{"formula": "monoclinic HfO2", "sg": "P21/c", "case": "Sn on Hf's site next to W on Hf's site, charge -2, spin 1, about C1 symmetry, nucleus: Sn with 4 O at 2.16 to 2.47 Å, part of the defect, 3.25 Å from the atom with the most spin", "xc": "DD-PBE0 on HSE06 geometries", "net spin within the atom's Voronoi cell [electrons]": 0.003}
{"formula": "4H-SiC", "sg": "No. 186", "case": "Ga substituting for Si paired with S substituting for C, 4H polytype, charge 0, spin 1/2, on the hexagonal site of C and the hexagonal site of Si, about C1 symmetry, nucleus: C with 4 Si at 1.87 to 1.90 Å, 4.52 Å from the atom with the most spin", "xc": "PBEsol on HSE06 geometries", "remark": "may not be the lowest state of this charge; the cell is far too small for this state; sensitive to the k-mesh", "net spin within the atom's Voronoi cell [electrons]": 0.011}